crystal & system & method & mean distance to the nearest neighbour [Å] & height between the outermost atoms [Å] & distance from a replaced site to the nearest atom of the rest of the film [Å] \\
\hline
AlAs & (110) film, about 14 Å thick, with N for the outermost As & PBEsol & 2.236 & 10.65 & 1.860 \\